DFT results

Crystal, Space group, Theory, Remark, Result
MgHgSn2P4, I-4, DFT (PBEsol), -, conduction-band effective mass 0.05 m₀
AgAlS2, P-4m2, rSCAN, doubtful: it includes the strain energy of another functional's geometry, ΔH_f -0.9 eV/atom